Simulation summary

Calculations on PdO2F (C2221) with PBEsol+DMFT yield a largest screened d-shell local moment in the paramagnetic phase of 0.718 Bohr magnetons and a largest instantaneous d-electron local moment of 1.274 Bohr magnetons. Calculations on BaLaNiSbO6 (Cm, #8) (at 8 GPa) with PBEsol+DMFT yield a largest screened d-shell local moment in the paramagnetic phase of 1.851 Bohr magnetons and a largest instantaneous d-electron local moment of 1.894 Bohr magnetons. With PBEsol+DMFT, we obtain for Cr2W5 (C2/m) a largest screened d-shell local moment in the paramagnetic phase of 0.103 Bohr magnetons, a largest instantaneous d-electron local moment of 1.854 Bohr magnetons and a quasiparticle mass renormalisation of 1.096. Calculations on SrCuO2 (Cmcm, #63) (+3.38% shear strain between [001] and [100]) with PBEsol+DMFT yield a largest screened d-shell local moment in the paramagnetic phase of 0.797 Bohr magnetons and a largest instantaneous d-electron local moment of 0.923 Bohr magnetons.